Calculated properties

At the SevenNet-0 (machine-learned potential) level, the (100) surface plane of Np1 O1 Se1 (P4/nmm) (5.7 Å thick film) shows a surface energy of 0.87 J/m².

According to PET-OMat-S (machine-learned potential), the (110) surface plane of Nb-Ni compound NbNi (P4/mmm) (3.8 Å thick film) has a surface energy of 2.04 J/m².

According to DFT-r2SCAN, the (10-11) surface of PtCu6 (R-3m) (10.4 Å film) has a surface energy of 1.72 J/m².

At the BEEF-vdW level, the (001) surface of TiTaSb (I4/mmm) (14.3 Å film) (remark: doubtful: it includes the strain energy of another functional's geometry) shows a surface energy of 0.81 J/m².

According to DFT-r2SCAN, the (001) surface plane of potassium manganese fluoride (KMnF₃) (P2₁/m) (8.8 Å thick film) (remark: not the ground state; doubtful: it includes the strain energy of another functional's geometry) has a surface energy of 0.55 J/m².

According to DFT-PBEsol, the (0001) surface plane of Y-Zr compound YZr₃ (P6₃/mmc) (10.4 Å thick film) has a surface energy of 1.49 J/m².

At the r2SCAN+SOC level, the (001) surface plane of Na-Mg-Sn compound Na₆MgSn₂ (C2/m) (9.2 Å thick film) (remark: doubtful: it includes the strain energy of another functional's geometry) shows a surface energy of 0.26 J/m².

According to BEEF-vdW, the (100) surface plane of B1 C2 La1 Y1 (I4mm) (5.6 Å thick film) (remark: doubtful: it includes the strain energy of another functional's geometry) has a surface energy of 1.57 J/m².

At the DFT-r2SCAN level, the (110) surface of CdGeN2 (I-42d) (8.6 Å film) shows a surface energy of 1.66 J/m².

At the DFT-HSE06 level, the (100) surface plane of Br2 K4 O1 (I4/mmm) (7.7 Å thick film) shows a surface energy of 0.19 J/m².

According to HISS, the (001) surface of Zr2TaGe6 (C222) (6.9 Å film) (remark: doubtful: it includes the strain energy of another functional's geometry) has a surface energy of 1.78 J/m².

According to MS1, the (100) surface plane of C1 S5 Ta4 (C2/m) (14.6 Å thick film) (remark: doubtful: it includes the strain energy of another functional's geometry) has a surface energy of 0.18 J/m².

At the BEEF-vdW level, the (010) surface plane of Ge2 Sc7 Te2 (Imm2) (20.6 Å thick film) (remark: doubtful: it includes the strain energy of another functional's geometry) shows a surface energy of 1.44 J/m².

According to DFT-HSE06, the (100) surface of MgSeO4 (I-4) (13.5 Å film) (remark: doubtful: it includes the strain energy of another functional's geometry) has a surface energy of 0.42 J/m².

At the DFT-r2SCAN level, the (100) surface plane of calcium titanium nitride (CaTiN₂) (Pmmn) (9.0 Å thick film) shows a surface energy of 1.36 J/m².

According to DFT-r2SCAN, the (001) surface plane of barium platinum phosphide (Ba₄PtP) (C2/c) (12.7 Å thick film) has a surface energy of 0.30 J/m².

At the DFT-HSE06 level, the (010) surface plane of Ti-Nb compound Ti₇Nb₃ (C2/m) (9.2 Å thick film) (remark: doubtful: it includes the strain energy of another functional's geometry) shows a surface energy of 2.05 J/m².

According to DFT-r2SCAN, the (11-20) surface plane of magnesium hafnium indium nitride (MgHf₄InN₂) (P-6m2) (6.4 Å thick film) has a surface energy of 1.83 J/m².

At the DFT (LDA) level, the (100) surface plane of Ga5 N2 P3 (Imm2) (7.1 Å thick film) (remark: doubtful: it includes the strain energy of another functional's geometry) shows a surface energy of 0.92 J/m².

According to r2SCAN+SOC, the (11-20) surface of BaSrPt2Ga2 (P-3m1) (8.7 Å film) (remark: doubtful: it includes the strain energy of another functional's geometry) has a surface energy of 0.85 J/m².

At the DFT-PBEsol level, the (101) surface of Ti5Zn4Al (P4/mmm) (8.3 Å film) shows a surface energy of 2.19 J/m².

According to PET-OMAD-S+D3(BJ) (machine-learned potential), the (11-20) surface plane of lithium vanadium selenide (LiVSe₂) (R3m) (6.7 Å thick film) has a surface energy of 1.57 J/m².

According to DFT-PBEsol, the (11-20) surface plane of niobium vanadium gallium carbide (Nb₃VGa₂C₂) (P3m1) (6.1 Å thick film) has a surface energy of 2.72 J/m².

According to DFT-PBEsol, the (10-10) surface plane of cobalt molybdenum arsenide (CoMoAs₂) (P6₃/mmc) (11.8 Å thick film) has a surface energy of 1.82 J/m².

According to DFT (LDA), the (100) surface plane of Ba-Rh-Ir-Sn compound BaRhIrSn₂ (I-4m2) (4.4 Å thick film) (remark: doubtful: it includes the strain energy of another functional's geometry) has a surface energy of 1.09 J/m².

According to DFT-r2SCAN, the (10-10) surface plane of Zr-Ni-Zn compound Zr₂NiZn₃ (P6₃/mmc) (4.4 Å thick film) has a surface energy of 1.65 J/m².

At the DFT-r2SCAN level, the (110) surface plane of hafnium zirconium niobium nitride (Hf₂Zr₂NbN₅) (I4mm) (9.0 Å thick film) shows a surface energy of 1.50 J/m².

At the PET-OMat-S (machine-learned potential) level, the (10-10) surface plane of Ta-Co-Sn compound Ta₂Co₃Sn (P6₃/mmc) (8.6 Å thick film) shows a surface energy of 2.47 J/m².

According to DFT-r2SCAN, the (11-20) surface of BaIrPtO6 (P312) (10.6 Å film) has a surface energy of 1.10 J/m².

At the DFT-HSE06 level, the (100) surface of TaNb6Mo2 (C2/m) (9.7 Å film) (remark: doubtful: it includes the strain energy of another functional's geometry) shows a surface energy of 2.99 J/m².

According to r2SCAN+SOC, the (111) surface plane of titanium indium nitride (Ti₆In₂N) (Fm-3m) (9.5 Å thick film) (remark: doubtful: it includes the strain energy of another functional's geometry) has a surface energy of 1.79 J/m².

At the DFT (LDA) level, the (010) surface plane of zirconium titanium nitride (Zr₂Ti₃N₅) (Immm) (6.6 Å thick film) (remark: doubtful: it includes the strain energy of another functional's geometry) shows a surface energy of 1.77 J/m².